Computed values

Within r2SCAN+rVV10, the etch step (*O)3Si(CH3) + HF(g) + HF(g) → (*O)2SiF(CH3) + *OH + HF(g) (HF breaking the Si-O back bond, with a second HF as the proton's relay) on non-crystalline SiO2 carrying 4.1 Si-CH3 moieties per nm² (at the Si that starts bonded to O at 1.61, O at 1.64, O at 1.66 and C at 1.84 Å, whose 1.66 Å bond breaks, 1.45 nm² cell) (remark: may include the release of crowding strain; one patch of a glass that a learned potential made; one site of one small amorphous model) is found to have a zero-point correction to the reaction energy (from the separated reactants to the separated products) of 0.07 eV.
The iron interstitial next to a substitutional aluminum atom in diamond cubic Si (charge +1, spin 2, about Cs symmetry) was studied in DD-PBE0 on HSE06 geometries, where its net spin on all the Al atoms equals 0.10 electrons, its net spin on all the Fe atoms equals 2.77 electrons and its net spin on all the Si atoms equals 1.13 electrons.
Cl-substituted β-Si3N4(10-10) (0.8 N nm⁻² removed from the bare surface, 3 Cl added per N removed) (1.32 nm² cell) was studied in r2SCAN+rVV10 (remark: a rebuilt layer, which a real surface needn't reach), where its shift of the vacuum level from the unmodified surface (against the potential deep in the slab) equals -0.04 eV.
Within B2GP-PLYP-D3(BJ)//ωB97X-D3(BJ), the electron-impact fragmentation of CHF2CF2CHF2 gas into the anion CHF2CF2⁻ and the cation CHF2⁺ (parent molecule: 1,1,2,2,3,3-hexafluoropropane) (remark: not checked against measurements) is found to have a thermochemical threshold energy at 0 K of 11.01 eV.
The reaction O-[C3H9Si]* + HfCl4 → O-HfCl3* + [C3H9Si]Cl at a full inhibitor layer of (dimethylamino)trimethylsilane (bound by SiMe3(NMe2) + H* → SiC3H9* + C2H7N; 3.4 per nm²) on amorphous InGaZnO4 with 6.9 OH per nm² (1.16 nm² cell) was studied in rev-vdW-DF2//r2SCAN+rVV10 (remark: not checked against measurements; one patch of a glass that a learned potential made; the slab has a lower form), where its transition-state energy (relative to the separated reactants) equals 1.68 eV, its activation barrier (from the adsorbed state) equals 2.00 eV, its reaction energy (from the separated reactants to the adsorbed products) equals 1.61 eV and its reaction energy (from the separated reactants to the separated products) equals -0.08 eV.
the gas-phase reaction SbF3 + H2O → SbF2(OH) + HF was studied in transition-state theory on PBE0-D3(BJ) (remark: not checked against measurements; the saddle lies below the separated products; the barrier from the reactants' complex may be much higher), where its log10 of the rate per molecule in s⁻¹ under 100 Pa of the co-reactant (200 °C) equals 0.0, its log10 of the rate per molecule in s⁻¹ under 100 Pa of the co-reactant (300 °C) equals 0.5 and its log10 of the rate per molecule in s⁻¹ under 100 Pa of the co-reactant (400 °C) equals 0.9.
the (30-34) symmetric tilt grain boundary about the [1-210] axis in hcp Ru was studied in r2SCAN (remark: this method missed its lab check), where its grain boundary energy equals 1.779 J/m² and its excess volume per area equals 0.25 Å.
Ruthenium replacing hafnium in monoclinic HfO2 (charge -3, spin 1/2, about C1 symmetry, nucleus: Hf with 7 O at 2.07 to 2.33 Å and 1 Ru at 2.67 Å, 2.67 Å from the atom with the most spin) was studied in DD-PBE0 on HSE06 geometries (remark: this charge is never the stable one), where its net spin on the atom (in its Voronoi cell) equals -0.017 electrons.
the C2H4* + O* → CH2CH* + OH* step on the (211) surface of Ir was studied in optB88-vdW//rev-vdW-DF2 (remark: the same calculation in rev-vdW-DF2 missed its lab check), where its activation barrier from the separately adsorbed reactants equals 1.79 eV.
the gas-phase reaction ZrCl(NH2)3 → ZrCl(NH2)2 + NH2 was studied in r2SCAN-D4//PBE0-D3(BJ) (remark: not checked against measurements), where its bond dissociation enthalpy at 298 K equals 398.4 kJ/mol.
Within r2SCAN+rVV10, AlMe2Cl adsorbed on bare α-Al2O3(1-102) (coverage 0.82 per nm², intact) is found to have a deformation energy of the surface of 1.46 eV, a deformation energy of the adsorbate of 2.06 eV, an interaction energy of the deformed adsorbate and surface of -6.60 eV and a nonlocal dispersion term of the adsorption energy of -0.47 eV.
the gas-phase reaction AsCl2I → AsCl2 + I was studied in ωB97M(2)//PBE0-D3(BJ), where its bond dissociation enthalpy at 298 K equals 187.5 kJ/mol.
the gas-phase dissociation InCl3(NMe3)⁺ (in loosely held pieces) → InCl2(NMe3) + Cl⁺ was studied in ωB97M-V//ωB97X-D3(BJ) (remark: not checked against measurements), where its dissociation energy at 0 K equals 8.16 eV.
atomic Si adsorbed on Ni/Si-terminated NiSi(111) was studied in rev-vdW-DF2 (remark: this method missed its lab check), where its formation energy (against SiH4(g) and H2(g)) equals -0.69 eV.
An In atom (bonded to 5 O at 2.06 to 2.31 Å) in amorphous oxide with a metal composition of In:Ga:Zn = 2:2:1 (defect-free, quenched sample 1) was studied in LAK on r2SCAN geometries (remark: such values missed their lab check, which had only other elements; a learned potential made the glass; the sign means little, as η is near 1), where its quadrupole coupling C_Q of ¹¹⁵In equals -91 MHz.
H3PO4-mediated Si–O bond hydrolysis in Si(OSiH3)2(OH)–OSiH3 (SiO2 cluster model) in water (3 further explicit waters, etchant at 1 mol/L, associative path) was studied in ωB97M-V/C-PCM//B3LYP-D4 (remark: this method missed its lab check; the change with temperature is unreliable), where its log10 of the Eyring rate per bond in s⁻¹ (80 °C, 1 mol/L of etchant) equals 0.8 and its log10 of the Eyring rate per bond in s⁻¹ (160 °C, 1 mol/L of etchant) equals 0.9.
Within rev-vdW-DF2, HCN* -> CH* + N* on RhSi(011) with the MnP structure, Si-terminated, in the b < a < c setting is found to have a C-N distance in the transition state (breaking bond) of 2.01 Å, a magnitude of the transition state's imaginary frequency (rigid slab) of 395 cm-1, a net Bader charge on the adsorbate in the transition state of -2.04 e and a zero-point correction to the forward barrier of -0.06 eV.
Within r2SCAN, cleavage on the (10-11) plane of Be [P63/mmc] (cut between atomic planes 1.43 Å apart) is found to have a traction (at a rigid opening of 1.4 Å) of 8.61 GPa, a traction (at a rigid opening of 1.9 Å) of 2.75 GPa, a traction (at a rigid opening of 2.6 Å) of 1.18 GPa and a traction (at a rigid opening of 3.6 Å) of 0.45 GPa.
Ir on C's site in 3C-SiC [F-43m] (charge +1) was studied in r2SCAN, where its on-site force constant of Ir (in any direction) equals 29.9 eV/Å².
Within LDA on r2SCAN+rVV10 geometries, an unsupported (101) nanosheet comprising 8 cationic layers of orthorhombic Pca21-ZrO2 (polar axis c, with 2 H2O taken up on each face and 1 × (H⁺ taken off on the positive face and H⁺ added on the negative face) per 37 Å² cell) (remark: not checked against measurements) is found to have a surface energy (mean of both faces, relative to the crystal and free H2O at 0 K) of 0.13 J/m², an energy relative to the bulk monoclinic (P21/c) phase and free H2O at 0 K of 77.7 meV per cation, an energy of the crystal that it was cut from relative to the bulk monoclinic (P21/c) phase of 40.1 meV per cation and an energy change from the bare film (per cell, taking up H2O, negative if favorable) of -8.762 eV.
Within r2SCAN + Boltzmann transport with a constant mean free path, BaPtSi [P213] (r2SCAN structure) (remark: this method missed its lab check) is found to have an apparent carrier density from the size of the mean Hall coefficient at 295 K of 0.463 ×10²² cm⁻³ and a Hall mobility at 295 K per nm of mean free path of 3.15 cm²/(V s).
Within r2SCAN+rVV10, magnesium-doped HfO2 in the polar Pca2_1 phase, Mg on 3.12% of cation sites with compensating V_O on 1.56% of O sites ((001) film at -2% biaxial strain, one quasi-random Hf31MgO63 cell) (remark: not checked against measurements) is found to have a mean static permittivity (at fixed strain) of 19.5, a static permittivity normal to the film (at fixed strain) of 21.0, a mean optical permittivity of 4.68, a static permittivity along the long axis a (at fixed strain) of 17.2, a static permittivity along b (at fixed strain) of 20.1 and a static permittivity along the polar axis c (at fixed strain) of 21.0.
Within r2SCAN, O at an interstitial site in amorphous In-Ga-Zn oxide (In:Ga:Zn = 5:1:6 at. ratio) (at a site where it rests at charge 0 as a peroxide ion, with O bonded to Zn at 2.05 Å, Zn at 2.16 Å, In at 2.22 Å, and O bonded to Zn at 1.94 Å, Zn at 2.24 Å, In at 2.32 Å, Zn at 2.46 Å, Fermi level at the conduction band minimum, against ½O2) (remark: a learned potential made the glass; not checked against measurements, and a related check on crystals missed; one site in one model) is found to have a formation energy (charge 0) of 0.82 eV and a formation energy (charge -2) of -0.25 eV.
Within a collision-limit estimate on r2SCAN-D4//PBE0-D3(BJ), the gas-phase reaction SnCl3 → SnCl2 + Cl (remark: not checked against measurements) is found to have a log10 of an upper bound on the high-pressure rate constant in s⁻¹ (200 °C) of -5.7, a log10 of an upper bound on the high-pressure rate constant in s⁻¹ (300 °C) of -1.8 and a log10 of an upper bound on the high-pressure rate constant in s⁻¹ (400 °C) of 0.9.